Computed values

## PdCrSe3 (space group P-1)
r²SCAN+rVV10 results
average volume per atom: 19.9 Å³ per atom

## LaSbSe (space group Pnma)
r²SCAN+rVV10 results
average volume per atom: 28.6 Å³ per atom

## Mn3Pd (space group Pmmn, #59)
r²SCAN results
average volume per atom: 14.7 Å³ per atom

## Y4RhPt6Ge6 (space group Im-3m, #229)
revTPSS results
average volume per atom: 17.5 Å³ per atom

## TaNb5WBi (space group Pmm2, #25)
r²SCAN results
average volume per atom: 18.5 Å³ per atom

## Ba7Gd6NiTe12 (space group R-3, #148)
r²SCAN results
average volume per atom: 38.0 Å³ per atom

## Ni2CoS6 (space group P21/c, #14)
r²SCAN results
average volume per atom: 14.9 Å³ per atom

## Cu2HfO4 (space group Imma)
r²SCAN results
average volume per atom: 11.5 Å³ per atom